In2Te3 (Cc) by r2SCAN+rVV10 -> density 5.63 g/cm^3, formation energy with respect to competing phases 7 meV atom⁻¹, cohesive energy 2.97 eV atom⁻¹; vs lab value: In2Te3 (F-43m): cohesive energy 2.72 eV per atom (heats of formation); In2Te3 (sphalerite, F-43m): density 5.8 g/cm³ (high-temperature form)
BaCaHf2O6 (P4_2mc) by PBEsol -> density 7.74 g/cm^3
TiGa3 (I4/mmm) by r2SCAN -> density 6.95 g/cm^3, formation energy with respect to competing phases 5 meV atom⁻¹, cohesive energy 3.69 eV atom⁻¹, DOS(EF) 0.27 per eV per atom
KLuSe2 (R-3m) by HSE06 -> calculated lowest direct bandgap 3.79 eV, density 5.48 g/cm^3, formation energy with respect to competing phases -156 meV atom⁻¹
Ca2Ga2I (P6_3/mmc) by r2SCAN -> transport spin polarization (negative if minority spins dominate) 0.0 %, largest minus smallest principal plasma frequency 1.92 eV
Be3HNi5 (P4/mmm) by r2SCAN -> atomic volume 8.3 Å³ per atom
Ba2LuO6Sb (Fm-3m) by r2SCAN -> total magnetic moment per atom 0.00 μB/atom
Mg2Ir5ZnB2 (P4/mbm) by r2SCAN -> total magnetic moment per atom 0.00 μB/atom
S3SnSr (Pnma) by HSE06+D3 -> calculated energy band gap 1.62 eV
SbIO6 (R-3), element: Sb by r2SCAN+rVV10, harmonic -> single-axis r.m.s. atomic displacement √⟨u²⟩ of Sb at T = 298 K (r2SCAN with van der Waals correction) 0.052 Å
SrCaZnBiAs (Cmc21) by HSE06 with spin-orbit coupling -> VBM Rashba splitting coefficient calculated with HSE06 2.24 eV Å, overall proportion of CBM spin polarization along one axis from HSE06 100 %, HSE06 lowest direct band gap minus fundamental band gap, both including spin–orbit coupling 0.02 eV, HSE06 overall share of valence-band-edge spins along a single axis 88 %, valley splitting energy at the top of the valence band with the HSE06 hybrid functional 0.000 meV
shandite-type Pb2Pd3S2 by PBEsol -> temperature coefficient of resistivity (TCR) due to electron-phonon scattering at 300 K 0.35 % per K
BaPPd8 (Fm-3m) by r2SCAN (remark: the magnetic order is undecided) -> total magnetic moment per atom 0.05 μB/atom
BrLaO (P4/nmm) by r2SCAN+D4 -> total magnetic moment per atom 0.00 μB/atom
TaNbB4 (Immm) by r2SCAN -> density 9.57 g/cm^3, formation energy with respect to competing phases 29 meV atom⁻¹, cohesive energy 7.25 eV atom⁻¹, DOS(EF) 0.32 per eV per atom
α-Bi2Te3 by optB88-vdW -> ΔHf -0.22 eV atom⁻¹; vs lab value: formation enthalpy -78.7 kJ/mol (hexagonal, 298 K)